First-principles data

formula; space group; case; theory; remark; total magnetic moment per cell [Bohr magnetons]; largest atomic spin magnetic moment [Bohr magnetons]
orthorhombic SiS₂; -; Al incorporated on the Si sublattice (AlSi), site fraction 1/16; r2SCAN+D3(BJ); doubtful; 0.154; 0.014
Mg6 S2 Se3 Te1; P3m1; Br incorporated on the Se sublattice (BrSe) (site 1 of 3), site fraction 1/12; r2SCAN+rVV10; doubtful; 0.081; 0.002